Compound & Space group & Case & Functional & Remark & PL band width W(0 K) for hole capture by the -2 state [eV] \\
\hline
monoclinic HfO2 & P2_1/c, no. 14 & substitutional vanadium on the hafnium site, net magnetization 2 μB (q = -1), 3 μB (q = -2) & r2SCAN & the host also self-traps holes; such values missed their lab check & 0.50 \\